LAK on r2SCAN geometries gives a Ga atom (bonded to 4 O; to 5 O without the defect; 3.87 Å from the defect) at an O vacancy holding one H (charge -1; as H on metal; the missing O was bonded to 2 Ga and 1 Zn; nearest metals Ga at 1.6 Å, Ga at 1.7 Å, Zn at 2.1 Å, Zn at 2.6 Å and Zn at 3.5 Å) in amorphous Ga-Zn oxide (Ga:Zn = 1:2) (remark: such values missed their lab check; a learned potential made the glass; metals trap two of the electrons, and in HSE06 such forms are almost never as stable as charge +1) a quadrupole coupling C_Q of ⁷¹Ga of 27.4 MHz.

RPBE on r2SCAN geometries gives an Rh atom dissolved interstitially in amorphous Ru₅₀Ta₅₀ (starting positions at the largest voids, after relaxation, mean over sites) (remark: the same calculation in r2SCAN missed its lab check; a learned potential made the glass; other atoms move most in some hops; single hops understate the barrier to diffusion) a barrier of the easiest single hop of 0.94 eV.

RPBE//r2SCAN+rVV10 predicts that the reaction SiMe3(NMe2) → C5H14NSi* + H* (by C-H scission; SiMe3(NMe2) = (dimethylamino)trimethylsilane) on bare Pt(111) surface (A = 1.07 nm² per cell) (remark: not checked against measurements; its electronic state is in doubt) has a reaction energy (from the separated reactants to the adsorbed products) of 0.59 eV.

r2SCAN+rVV10 gives the reaction HfCpCl3 → Hf(C5H5)Cl2* + Cl* (HfCpCl3 = trichloro(cyclopentadienyl)hafnium) on bare W(110) surface (A = 1.13 nm² per cell) (remark: not checked against measurements) a reaction energy (from the separated reactants to the adsorbed products) of -3.40 eV.